First-principles data

According to r²SCAN, LaYMo2N6 [Pm] (-2.4% uniaxial deformation along [001]) has an a-axis lattice constant of 5.683 Å, a b of 3.806 Å, a lattice parameter c of 7.758 Å, a density of 5.242 g cm⁻³, a mean nearest-neighbour (NN) spacing of 1.953 Å and a minimum first-shell distance around Y of 2.303 Å.
According to PBEsol, ordered In0.5Al0.25Ga0.25Se [P1] has an a-axis lattice constant of 6.165 Å, a b of 6.279 Å, a lattice parameter c of 6.842 Å, a density of 5.172 g cm⁻³ and a mean nearest-neighbour (NN) spacing of 2.566 Å.
According to r²SCAN, Sn3Si2 [Imm2] (+0.5% uniaxial strain along [010]) has an a-axis lattice constant of 4.300 Å, a b of 4.349 Å, a lattice parameter c of 30.70 Å, a density of 4.769 g cm⁻³, a mean nearest-neighbour (NN) spacing of 2.607 Å and a minimum first-shell distance around Si of 2.477 Å.
According to r²SCAN, TaAs2 [P-1] has an a-axis lattice constant of 3.419 Å, a b of 4.987 Å, a lattice parameter c of 7.033 Å, a density of 10.13 g cm⁻³, a mean nearest-neighbour (NN) spacing of 2.603 Å and an average nearest-neighbor distance around As (CN = 5) of 2.693 Å. In experiments on TaAs2 (NbAs2 type, C2/m), the density is 10.34 g/cm³ (X-ray density, X-ray diffraction).